Computed values

BaPd2P2 (space group I4/mmm) was studied in r²SCAN, for the best-conducting or the mean polarisation (remark: above a zero of ε1 at 1.80 eV that is too damped to count), where its lowest plasmon resonance energy (max-conductivity or avg. polarization) equals 12.32 eV.

Within r²SCAN, for the best-conducting or the mean polarisation, Pt1 Sb1 Zn1 (space group F4̄3m) is found to have a lowest plasmon resonance energy (max-conductivity or avg. polarization) of 14.90 eV.